Computed values

We ran r2SCAN on Sc5MgZn4 (space group P4/mmm) and found that its reflectance (450 nm) is 47 %, its reflectance (550 nm) is 52 %, its reflectance (633 nm) is 54 % and its reflectance (650 nm) is 54 %.
When Ba2HfIrO6 (space group R-3m) is calculated with r2SCAN, the net moment is 0.10 μB per atom.
When Y2MnInC (space group P4/mmm) is calculated with r2SCAN, the states at the Fermi level is 0.38 per eV per atom.
When CsEuAg2Te4 (space group P4mm) is calculated with r2SCAN+rVV10, the electrons per atom (filled shells, Cs 5p) is 6.0, the band centre from the Fermi level (filled shells, Cs 5p) is -9.00 eV, the electrons per atom (filled shells, Ag 4d) is 9.9, the band centre from the Fermi level (filled shells, Ag 4d) is -4.29 eV, the electrons per atom (filled shells, Eu 5d) is 1.7 and the electrons per atom (filled shells, Eu 4f) is 6.8.